DFT results

| compound | system | theory | remark | result |
|---|---|---|---|---|
| N_O with added H near the a-Al2O3/a-InGa3Zn2O8 interface | distance from interface 1 into the amorphous InGa3Zn2O8: 0.2 Å | r2SCAN meta-GGA | one site in one model; a metastable level in HSE06; the glass itself may hold the carrier; the passivant doesn't stay bonded at the defect; includes a wider rearrangement of the stack; its depth differs with its charge; the same calculation in HSE06 missed its lab check | E_t − E_v (+2/+1), a-InGa3Zn2O8 0.91 eV |
| C_O with added H near the a-HfO2/a-InGa3Zn2O8 interface | distance from interface 1 into the amorphous HfO2: 0.1 Å | TASK | one site in one model; the glass itself may hold the carrier; includes a wider rearrangement of the stack; its depth differs with its charge; the same calculation in HSE06 missed its lab check | E_t − E_v (+5/+1), a-InGa3Zn2O8 2.55 eV |